Computed values

## ZnTe, chlorine incorporated on the tellurium sublattice (Cl<sub>Te</sub>)
HSE06 results
remark: the host may rearrange around Cl_Te(-1)
transition level ε(1−/1+) measured from the VBM: 1.80 eV
transition level ε(1−/1+) measured down from the CBM: 0.44 eV

## monoclinic Ba<sub>4</sub>Ga<sub>2</sub>O<sub>7</sub> (space group P2<sub>1</sub>/c), missing oxygen atom (v<sub>O</sub>), site 4e at 0.01 0.66 0.18
HSE06 results
remark: further charges may be stable
transition level ε(0/2+) measured from the VBM: 3.18 eV
transition level ε(0/2+) measured down from the CBM: 1.86 eV

## MgHgSn2As4 (space group I-4), O on As's site
HSE06 results
transition level ε(0/1+) measured from the VBM: 0.46 eV
transition level ε(0/1+) measured down from the CBM: 0.00 eV

## monoclinic LiAl(NH<sub>2</sub>)<sub>4</sub> (space group P2<sub>1</sub>/c), missing nitrogen atom (v<sub>N</sub>), site 4e at 0.21 0.54 0.23
HSE06 results
remark: further charges may be stable
transition level ε(0/1+) measured from the VBM: 3.52 eV
transition level ε(0/1+) measured down from the CBM: 1.48 eV